Calculated properties

- ZrB2 (zirconium diboride) in P-3m1, Sc on the Zr site (Sc_Zr), 1-in-18 replacement: PBEsol electronic density of states near the Fermi level (within about 0.4 eV) 0.078 states/eV per atom
- PtMg11Sr in C2/m: HSE06 electronic density of states near the Fermi level (within about 0.4 eV) 0.429 states/eV per atom